First-principles data

DFT (PBEsol) gives α-quartz-type carbon dioxide (at p = 10 GPa) a directionally averaged hole effective mass (harmonic mean) of 1.701 m0.